DFT results

According to transition-state theory on RPBE with r2SCAN+rVV10's prefactor, a single Ni atom adsorbed on the Cu(100) surface at a biaxial tensile strain of 3% (remark: not checked against measurements; the prefactor is assumed, and may be tenfold off) has a rate per path of the adatom exchange mechanism with a surface-layer atom at 25 °C of 1.4e+06 s⁻¹, a rate per path of the adatom exchange mechanism with a surface-layer atom at 100 °C of 2.8e+07 s⁻¹, a rate per path of the adatom exchange mechanism with a surface-layer atom at 250 °C of 8.6e+08 s⁻¹ and a rate per path of the adatom exchange mechanism with a surface-layer atom at 400 °C of 5.8e+09 s⁻¹.